[r²SCAN+rVV10] In₂Hf₃Se₆ (indium hafnium selenide) [C2/m, monoclinic]: mean Bader basin volume (In) = 28.3 Å³, mean Bader basin volume (Hf) = 13.7 Å³, mean Bader basin volume (Se) = 30.5 Å³
[r2SCAN] Ca-Au-Zn compound Ca₂Au₄Zn₃ [Cmce, orthorhombic]: mean Bader basin volume (Ca) = 13.5 Å³, mean Bader basin volume (Au) = 26.0 Å³, mean Bader basin volume (Zn) = 14.3 Å³
[r²SCAN+U] MnFe₂F₆ (manganese iron fluoride) [P4₂/mnm, tetragonal]: mean Bader basin volume (Mn) = 10.1 Å³, mean Bader basin volume (Fe) = 9.9 Å³, mean Bader basin volume (F) = 13.9 Å³
[r2SCAN] FeRuRhSi [F-43m]: mean Bader basin volume (Fe) = 9.3 Å³, mean Bader basin volume (Ru) = 15.5 Å³, mean Bader basin volume (Rh) = 15.4 Å³, mean Bader basin volume (Si) = 10.9 Å³
[r2SCAN] Y4N2S3 [C2/c]: mean Bader basin volume (Y) = 14.5 Å³, mean Bader basin volume (N) = 17.1 Å³, mean Bader basin volume (S) = 29.0 Å³
[r2SCAN] L12 Ni₃Pt: mean Bader basin volume (Ni) = 10.3 Å³, mean Bader basin volume (Pt) = 16.7 Å³
[r2SCAN] CaHfF6 [Fm-3m]: mean Bader basin volume (Ca) = 12.0 Å³, mean Bader basin volume (Hf) = 9.8 Å³, mean Bader basin volume (F) = 17.8 Å³
[r2SCAN] EuMn₂GeN [Cmcm, orthorhombic]: mean Bader basin volume (Eu) = 17.6 Å³, mean Bader basin volume (Mn) = 13.0 Å³, mean Bader basin volume (Ge) = 21.9 Å³, mean Bader basin volume (N) = 14.1 Å³
[r2SCAN] Y-Rh-Ir compound Y₃Rh₂Ir [P4/mmm, tetragonal]: mean Bader basin volume (Y) = 14.2 Å³, mean Bader basin volume (Rh) = 25.2 Å³, mean Bader basin volume (Ir) = 26.8 Å³
[r²SCAN+rVV10] C₁₄H₁₆FN₅O₃ [P1̄, triclinic]: mean Bader basin volume (C) = 8.6 Å³, mean Bader basin volume (H) = 5.2 Å³, mean Bader basin volume (O) = 14.8 Å³, mean Bader basin volume (N) = 13.2 Å³, mean Bader basin volume (F) = 15.4 Å³
[r2SCAN] AcScMoO₆ (actinium scandium molybdenum oxide) [P312, trigonal]: mean Bader basin volume (Sc) = 8.2 Å³, mean Bader basin volume (Ac) = 22.7 Å³, mean Bader basin volume (Mo) = 8.4 Å³, mean Bader basin volume (O) = 15.1 Å³
[r2SCAN] ordered ScHf₁.₅Zr₀.₅N₃ [C2/m, monoclinic]: mean Bader basin volume (Sc) = 8.9 Å³, mean Bader basin volume (Hf) = 10.9 Å³, mean Bader basin volume (Zr) = 11.6 Å³, mean Bader basin volume (N) = 12.8 Å³